DFT results

B2GP-PLYP-D3(BJ)//ωB97X-D3(BJ) run on gas-phase dipolar dissociation e⁻ + Co(CO)4 → Co(CO)3⁻ + CO⁺ + e⁻ (remark: not checked against measurements; the double hybrid and the other functionals disagree; spin-contaminated) finished: thermochemical onset at 0 K = 10.80 eV
PBE0-D3(BJ)//ωB97X-D3(BJ) run on gas-phase SH⁺ formation via e⁻ + Ta(SH)3 → Ta(SH)2 + SH⁺ + 2e⁻ (remark: not checked against measurements; a ground state's spin is unsure; the neutral has a lower form) finished: thermochemical onset at 0 K = 14.24 eV
PBE0-D3(BJ)//ωB97X-D3(BJ) run on electron-impact ion-pair formation from gas-phase ZrHCl2 giving ZrHCl⁺ and Cl⁻ (remark: not checked against measurements) finished: thermochemical onset at 0 K = 8.82 eV
B2GP-PLYP-D3(BJ)//ωB97X-D3(BJ) run on electron-impact ion-pair formation from gas-phase WO2 giving WO⁺ and O⁻ (remark: not checked against measurements) finished: thermochemical onset at 0 K = 13.39 eV
ωB97M-V//ωB97X-D3(BJ) run on electron-impact ion-pair formation from gas-phase Al(OAc) giving Al⁺ + OAc⁻ (remark: not checked against measurements) finished: thermochemical onset at 0 K = 7.94 eV
PBE0-D3(BJ)//ωB97X-D3(BJ) run on gas-phase AsH3⁺ formation via e⁻ + InCl3(AsH3) → InCl3 + AsH3⁺ + 2e⁻ (remark: not checked against measurements) finished: thermochemical onset at 0 K = 10.31 eV
CCSD(T)//ωB97X-D3(BJ) run on gas-phase dissociative electron attachment e⁻ + AsH2Me → AsH2⁻ + CH3 (remark: not checked against measurements) finished: thermochemical onset at 0 K = 1.40 eV
CCSD(T)//ωB97X-D3(BJ) run on gas-phase reaction of Ti(SH) with a free electron to produce Ti and the SH⁻ anion (remark: not checked against measurements; a ground state's spin is unsure) finished: thermochemical onset at 0 K = 0.75 eV
B2GP-PLYP-D3(BJ)//ωB97X-D3(BJ) run on gas-phase ion-pair dissociation e⁻ + IrS3 → IrS2⁺ (rearranged) + S⁻ + e⁻ (remark: not checked against measurements; a ground state's spin is unsure) finished: thermochemical onset at 0 K = 11.12 eV
B2GP-PLYP-D3(BJ)//ωB97X-D3(BJ) run on gas-phase dissociative electron attachment e⁻ + n-C6H14 → CH3CH2CHCH2CH2CH3⁻ + H, parent molecule: hexane (remark: not checked against measurements) finished: thermochemical onset at 0 K = 4.17 eV
r²SCAN-D4//ωB97X-D3(BJ) run on electron-impact dissociative attachment of SnI2 gas forming SnI and I⁻ (remark: not checked against measurements) finished: thermochemical onset at 0 K = -0.34 eV
r²SCAN-D4//ωB97X-D3(BJ) run on gas-phase ion-pair formation e⁻ + AlMe2(O2CH) → AlMe(O2CH)⁺ + CH3⁻ + e⁻ (remark: not checked against measurements) finished: thermochemical onset at 0 K = 10.00 eV
ωB97M-V//ωB97X-D3(BJ) run on electron-impact dissociative attachment of MoF3Cl gas forming MoF3 and Cl⁻ (remark: not checked against measurements) finished: thermochemical onset at 0 K = -0.33 eV
PBE0-D3(BJ)//ωB97X-D3(BJ) run on the gas-phase dissociative electron attachment e⁻ + ZnH(vinyl) → Zn(vinyl) + H⁻ (remark: not checked against measurements) finished: thermochemical onset at 0 K = 2.67 eV
CCSD(T)//ωB97X-D3(BJ) run on the gas-phase dissociative electron attachment e⁻ + B(OH2) → B⁻ + H2O (remark: not checked against measurements; the neutral has a lower form) finished: thermochemical onset at 0 K = -0.12 eV
PBE0-D3(BJ)//ωB97X-D3(BJ) run on gas-phase dissociative ionization e⁻ + PdCp(allyl) → Pd(allyl)⁺ + Cp + 2 e⁻ (remark: not checked against measurements) finished: thermochemical onset at 0 K = 9.46 eV
B2GP-PLYP-D3(BJ)//ωB97X-D3(BJ) run on the gas-phase dissociative electron attachment e⁻ + GeBr2I → GeBr2 + I⁻ (remark: not checked against measurements) finished: thermochemical onset at 0 K = -1.98 eV
B2GP-PLYP-D3(BJ)//ωB97X-D3(BJ) run on SO2(OH)⁻ + CF3 channel of dissociative attachment to CF3SO3H in the gas phase, parent molecule: trifluoromethanesulfonic acid (remark: not checked against measurements) finished: thermochemical onset at 0 K = -0.45 eV
r²SCAN-D4//ωB97X-D3(BJ) run on the gas-phase dissociative ionization e⁻ + SnMe2(NH2) → SnMe2 + NH2⁺ + 2 e⁻ (remark: not checked against measurements) finished: thermochemical onset at 0 K = 13.22 eV
r²SCAN-D4//ωB97X-D3(BJ) run on gas-phase dissociative electron attachment e⁻ + B(tBu)Cl2 → BCl2 + tBu⁻ (remark: not checked against measurements) finished: thermochemical onset at 0 K = 3.89 eV
B2GP-PLYP-D3(BJ)//ωB97X-D3(BJ) run on gas-phase dissociative electron attachment e⁻ + MoEtCl4 → MoEtCl3⁻ + Cl (remark: not checked against measurements) finished: thermochemical onset at 0 K = 0.08 eV
CCSD(T)//ωB97X-D3(BJ) run on the gas-phase dissociative ionization e⁻ + BMe(PH3) → BMe⁺ + PH3 + 2 e⁻ (remark: not checked against measurements; a ground state's spin is unsure) finished: thermochemical onset at 0 K = 8.88 eV
CCSD(T)//ωB97X-D3(BJ) run on electron-induced dipolar dissociation (DD) of an isolated Mo(NH3) molecule into [NH3]⁺ and Mo⁻ (remark: not checked against measurements; a ground state's spin is unsure) finished: thermochemical onset at 0 K = 9.66 eV
CCSD(T)//ωB97X-D3(BJ) run on appearance of F⁺ from gaseous TiF(OH) under electron impact (co-products: Ti(OH) + 2 e⁻) (remark: not checked against measurements; a ground state's spin is unsure) finished: thermochemical onset at 0 K = 24.11 eV